Formula & Symmetry & Functional & Result \\
\hline
orthorhombic Li₂NpO₃ & Cmmm & r²SCAN & magnetic moment 0.00 μB/atom \\
orthorhombic AuGa₃Mg₂ & Pmm2 & r²SCAN & permittivity at 633 nm (ε1) -4.6; permittivity at 633 nm (ε2) 29 \\
orthorhombic Br₇CaNa₅ & Cmcm & r2SCAN+rVV10 shifted to the HSE06 gap & refractive index at 589 nm (along a) 1.77; refractive index at 589 nm (along b) 1.76; refractive index at 589 nm (along c) 1.76 \\
YAg3Ni4O12 & Im-3 & r2SCAN+U & interband ε2 (3 eV) 7.8; interband ε2 (5 eV) 3.2 \\
tetragonal Al₄Ba₂PdPt₃ & P4̄m2 & r²SCAN & resistivity times mean free path along worst axis 39.6 ×10⁻¹⁶ Ω m² \\
monoclinic F₆H₄O₄PSb & C2/c & r2SCAN+rVV10 & electrons per atom (filled shells, P 3p) 1.1; band centre from the valence band top (filled shells, P 3p) -5.31 eV; electrons per atom (filled shells, O 2p) 5.0; band centre from the valence band top (filled shells, O 2p) -2.83 eV; electrons per atom (filled shells, F 2p) 5.6; band centre from the valence band top (filled shells, F 2p) -2.26 eV \\
tetragonal HfPd₂Sb & P4/mmm & r²SCAN & states at the Fermi level per eV per atom of its element (Pd 4d) 0.11; states at the Fermi level per eV per atom of its element (Hf 5d) 0.44; states at the Fermi level per eV per atom of its element (Sb 5s) 0.032; states at the Fermi level per eV per atom of its element (Sb 5p) 0.36 \\
Rh2PdCu9 & P4/mmm & r²SCAN & resistivity times mean free path along worst axis 8.94 ×10⁻¹⁶ Ω m² \\
monoclinic NiO₄Te & P2/m & r2SCAN+U+rVV10 & elastic constant (C44) 95.5 GPa; elastic constant (C55) 31.4 GPa; elastic constant (C66) 37.4 GPa; elastic constant (C15) -7.8 GPa; elastic constant (C25) -21.8 GPa; elastic constant (C35) -54.2 GPa \\
Mn3V(PO4)6 & R3 & r2SCAN+U & magnetisation 0.057 T; spin polarisation at Fermi level 91 % \\
orthorhombic AsAu₂Cs & Cmcm & HSE & calculated band gap 1.50 eV \\
C16H18Cu3N2O18P4 & P-1 & r2SCAN+rVV10 & elastic constant (C45) -6.3 GPa; elastic constant (C46) -6.2 GPa; elastic constant (C56) -1.5 GPa \\
rhombohedral INbSe & R3m & r2SCAN+rVV10 & net spin moment (with spin-orbit coupling) 0.50 μB per formula unit \\
rhombohedral Pd₈Sr₃Y & R3m & r²SCAN & states at the Fermi level 0.56 per eV per atom \\
tetragonal HfMg₂Sc₅ & I4/mmm & r²SCAN & mean Bader charge (Sc) 0.90 e; mean Bader charge (Mg) -0.62 e; mean Bader charge (Hf) -3.25 e \\
orthorhombic GeInY & Cmcm & r²SCAN & electrons per atom (filled shells, Y 4d) 2.1; band centre from the Fermi level (filled shells, Y 4d) -2.32 eV; electrons per atom (filled shells, In 5s) 1.1; band centre from the Fermi level (filled shells, In 5s) -5.82 eV; electrons per atom (filled shells, In 5p) 2.0; band centre from the Fermi level (filled shells, In 5p) -3.78 eV \\